First-principles data

wurtzite AlN, beryllium–scandium complex (Be_Al–Sc_Al), charge 0, spin 1/2, about C1 symmetry, nucleus: Al with 4 N at 1.87 to 1.90 Å, 1.88 Å from the atom with the most spin, the lower in isotropic coupling's size of 2 such by HSE06 => quadrupole coupling eQVzz/h of ²⁷Al 5.02 MHz, field-gradient asymmetry η 0.23, net spin on the atom (in its Voronoi cell) -0.001 electrons, net s spin on the atom (in its PAW sphere) -0.003 electrons, net p spin on the atom (in its PAW sphere) -0.005 electrons, net d spin on the atom (in its PAW sphere) 0.004 electrons